| compound | case | theory | remark | log10 of the net rate per site in s⁻¹, ignoring competing reactions (150 °C) | log10 of the net rate per site in s⁻¹, ignoring competing reactions (250 °C) | log10 of the net rate per site in s⁻¹, ignoring competing reactions (350 °C) | log10 of the net rate per site in s⁻¹, ignoring competing reactions (450 °C) |
|---|---|---|---|---|---|---|---|
| amorphous SiO2 with 4.1 OH per nm² | reaction AcOH → OAc* + H* (by O-H scission, opening one of the surface's Si-O bonds; AcOH = acetic acid), 1.45 nm² cell, gas at 10 Pa | transition-state theory on HSE06-D3(BJ)//r²SCAN+rVV10 | r2SCAN+rVV10 missed its lab check on sticking probabilities; a lower path may exist; one patch of a glass that a learned potential made; the product can fall back, so it assumes a further step that takes 1 s; the slab has a lower form; with estimated vibrations | -7.3 | -6.5 | -7.6 | -8.6 |